First-principles data

| Formula | Space group | Case | Theory | Result |
|---|---|---|---|---|
| orthorhombic ZrCo2Ge | Immm | - | HSE06 | mean atomic volume 13.9 Å³ per atom |
| hexagonal NbPt2 | P6/mmm | at 12 GPa | rSCAN | theoretical band gap Eg 0.00 eV |
| RuCo2Ga | Fm-3m | - | HSE06 | theoretical band gap Eg 0.00 eV |
| Ca3GaO | Pm-3m | - | r2SCAN | a 4.774 angstrom; ρ 3.144 g/cc; average nearest-neighbor distance 2.585 angstrom |